DFT results

At the DFT-r2SCAN level, Ba₃Mn₂S₇ in #139 shows a Ba 5p orbital occupancy per atom of 6.0, a barium 5p band centre (filled states only, Fermi level at zero) of -12.05 eV, a Mn 3d orbital occupancy per atom of 5.3, a manganese 3d band centre (filled states only, Fermi level at zero) of -3.25 eV, a S 3p orbital occupancy per atom of 5.0 and a sulfur 3p band centre (filled states only, Fermi level at zero) of -2.15 eV. According to r2SCAN+rVV10 shifted to the HSE06 gap, C₁₂H₁₆N₂O₆S₂ in #14 has a refractive index at 589 nm for light polarized along b of 1.61, a refractive index at 589 nm in a direction 42° from the a axis of 1.82 and a refractive index at 589 nm at 34° to the c axis of 1.88. At the DFT-r2SCAN level, HfPtZn11 in C2/m shows a perceptual lightness L* of 79, an a* value of 3, a yellowness (b*) of 3 and a CIELAB chroma C* of 4. According to DFT-r2SCAN, Y4PtAsS2 in P2/m has a perceptual lightness L* of 61, an a* value of -10, a yellowness (b*) of -2 and a CIELAB chroma C* of 10. According to r2SCAN shifted to the HSE06 gap, LiBaBS3 in P21/c has a refractive index at 589 nm in a direction 28° from the a axis of 2.05, a refractive index at 589 nm for light polarized along b of 2.26 and a refractive index at 589 nm at 54° to the c axis of 2.30. According to DFT-r2SCAN, Ni₄Pd₂Pt₃ in #12 has a magnitude of the spin contribution to the nickel magnetic moment in the presence of SOC of 0.98 μ_B, a magnitude of the spin contribution to the palladium magnetic moment in the presence of SOC of 0.29 μ_B, a magnitude of the spin contribution to the platinum magnetic moment in the presence of SOC of 0.33 μ_B and a total ms (with SOC) of 5.13 μB per formula unit. According to DFT-r2SCAN, Y₂NiIrAl in #44 has an ε2^inter(3 eV) of 11 and an ε2^inter(5 eV) of 7.0. According to DFT-r2SCAN, YbAg₃Al₂ in #65 has a DOS at the Fermi level of 0.57 per eV per atom. At the DFT-r2SCAN level, Hf₃In₃Al₂ in #189 shows a volume-normalized absorption cross section of a small nanosphere in water (400–700 nm) of 12 μm²/μm³ and a volume-normalized absorption cross section of a small nanosphere in water (700–1350 nm) of 4.2 μm²/μm³. At the r2SCAN+rVV10 level, C₄H₈B₈N₂ in #15 shows a ∂Eg/∂p of -127 meV/GPa, a theoretical slope of Eg versus the natural logarithm of volume of 1.22 eV, a theoretical logarithmic volume derivative of the minimum direct bandgap of 1.56 eV and an inverse volume compressibility of 9.6 GPa. At the r2SCAN+rVV10 level, C₁₈H₁₀Br₂N₂O₄ in #14 shows an electric field gradient Vzz at N of -8.01 ×10²¹ V/m², a quadrupole asymmetry parameter for nitrogen of 0.27, a magnitude of the N quadrupole coupling constant of 3.96 MHz, a highest N NQR frequency of 3.24 MHz, an electric field gradient Vzz at Br of 78.0 ×10²¹ V/m² and a quadrupole asymmetry parameter for bromine of 0.12. At the DFT-r2SCAN level, Eu₂MgSi₂O₇ in #113 shows an in-plane (ab) electron effective mass of 0.49 m0 and an effective electron mass in the c direction of 0.56 m0. According to DFT-r2SCAN, LiYCuIn in #216 has a mean Li Bader volume of 3.6 Å3, a mean Y Bader volume of 17.1 Å3, a mean Cu Bader volume of 22.0 Å3 and a mean In Bader volume of 30.9 Å3. At the DFT-r2SCAN level, Ca₂MnPt₄Ga₃ in #115 shows a 3d-projected local density of states at the Fermi level per eV per calcium atom of 0.27, a 3d-projected local density of states at the Fermi level per eV per manganese atom of 0.30, a 5d-projected local density of states at the Fermi level per eV per platinum atom of 0.16, a 4s-projected local density of states at the Fermi level per eV per gallium atom of 0.070 and a 4p-projected local density of states at the Fermi level per eV per gallium atom of 0.39. At the r2SCAN+rVV10 shifted to the HSE06 gap level, SrBi₅O₉ in #1 shows a refractive index at 589 nm in a direction 12° from the a axis of 2.22, a refractive index at 589 nm at 28° to the c axis of 2.33 and a refractive index at 589 nm in a direction 24° from the b axis of 2.47. At the DFT-HSE06 level, K₅V₃F₁₄ in #66 shows a maximum absolute site-projected moment within V spheres of 1.55 μ_B. In experiments on K5V3F14 (chiolite type, P4/mnc), the ordered moment is 0.8 μB (single crystal, for V, 4.2 K, V(1) site, approximate, antiparallel to V(2), neutron diffraction). At the DFT-r2SCAN level, VCrGeC in #164 shows a magnitude of the Cr quadrupole coupling constant of 0.943 MHz, a highest Cr NQR frequency of 0.471 MHz, an electric field gradient Vzz at Ge of -18.6 ×10²¹ V/m², a quadrupole asymmetry parameter for germanium of 0.00, a magnitude of the Ge quadrupole coupling constant of 88.2 MHz and a highest Ge NQR frequency of 14.7 MHz. According to DFT-r2SCAN, Co₂NiIr₂ in #2 has a magnetic moment on the nickel atom of 0.78 μ_B. According to DFT-r2SCAN, Ba8NiAu2 in C2/m has an electric field gradient Vzz at Ni of -2.29 ×10²¹ V/m², a quadrupole asymmetry parameter for nickel of 0.44, a magnitude of the Ni quadrupole coupling constant of 8.99 MHz and a highest Ni NQR frequency of 4.63 MHz. At the r2SCAN+rVV10 level, CaMg₂Bi₂ in #164 shows a magnitude of the Mg quadrupole coupling constant of 0.205 MHz, a highest Mg NQR frequency of 0.062 MHz, an electric field gradient Vzz at Bi of 4.72 ×10²¹ V/m², a quadrupole asymmetry parameter for bismuth of 0.00, a magnitude of the Bi quadrupole coupling constant of 48.1 MHz and a highest Bi NQR frequency of 8.02 MHz. At the DFT-HSE06 level, Tl₆PoO₆ in #148 shows a theoretical direct gap Eg^dir of 2.16 eV, a theoretical band gap with SOC of 2.05 eV and a theoretical minimum vertical band gap in the presence of SOC of 2.13 eV. At the DFT-r2SCAN level, PdPt₁₄Sb in #65 shows a perceptual lightness L* of 88, an a* value of 1, a yellowness (b*) of 6 and a CIELAB chroma C* of 6. At the DFT-r2SCAN level, Ca2YGa6 in P6/mmm shows a mean imaginary part of the interband dielectric function from 800 to 2500 nm of 19. According to DFT-r2SCAN, V₂Cr₈Fe in #12 has a volume per atom of 12.8 Å3/atom. According to DFT-r2SCAN, Ba₄Au₉Al₁₃ in #187 has an unscreened Drude plasma energy of 3.73 eV, a lowest of the three principal unscreened plasma energies of 2.55 eV, a first (lowest) plasmon energy of 12.21 eV, a localized surface plasmon resonance quality factor −ε1/ε2 at 633 nm of 0.57, a solar absorptance of an opaque sample of 36 % and a daylight transmittance of a 10 nm film of 32 %. According to r2SCAN+rVV10, BaSr2Zn2Ga2 in R-3m has a 5d-projected local density of states at the Fermi level per eV per barium atom of 0.60, a 4d-projected local density of states at the Fermi level per eV per strontium atom of 0.65, a 3d-projected local density of states at the Fermi level per eV per zinc atom of 0.015, a 4s-projected local density of states at the Fermi level per eV per gallium atom of 0.023 and a 4p-projected local density of states at the Fermi level per eV per gallium atom of 1.00. At the DFT-r2SCAN level, Hf2ZrTiN in P4/mmm shows an ε2^inter(0.5 eV) of 57, an ε2^inter(0.75 eV) of 42, an ε2^inter(1 eV) of 30, an ε2^inter(1.25 eV) of 23, an ε2^inter(1.5 eV) of 21 and an ε2^inter(2 eV) of 21. According to DFT-r2SCAN, Sr₂Pd₄InGa₃ in #115 has a minimum Pd–Ga interatomic distance of 2.52 Å, a minimum Pd–In interatomic distance of 2.68 Å and a minimum Sr–Pd interatomic distance of 3.33 Å. According to DFT-r2SCAN, TiSiAs in P4/nmm has an unscreened Drude plasma energy of 4.65 eV, a lowest of the three principal unscreened plasma energies of 2.41 eV, a first (lowest) plasmon energy of 19.48 eV, a solar absorptance of an opaque sample of 49 %, a daylight transmittance of a 10 nm film of 19 % and a hyperbolic bandwidth of 0.00 eV. At the DFT-r2SCAN level, Rb2In2B2P4O16(OH)2 in P-1 shows a convex hull distance ΔE_hull of 0.0 meV atom⁻¹, an atomisation energy per atom of 5.24 eV per atom and a mass per unit volume of 3.72 g/cm³. At the r2SCAN+rVV10 level, Fr₅AgBi₂ in #166 shows an average QTAIM charge of Fr of 0.63 e, an average QTAIM charge of Ag of -0.46 e and an average QTAIM charge of Bi of -1.35 e. According to DFT-r2SCAN, Ba₆Au₅Sn in #71 has a perceptual lightness L* of 70, an a* value of 4, a yellowness (b*) of 13 and a CIELAB chroma C* of 14.